Computed values

crystal & space group & functional & CIELAB lightness & redness (a*) & yellowness (b*) & CIELAB chroma C* \\
\hline
AgPu2S4 & Fd-3m & r2SCAN+rVV10 & 56 & 3 & -2 & 3 \\
YRhPtZn & F-43m & r²SCAN & 79 & -1 & 6 & 6 \\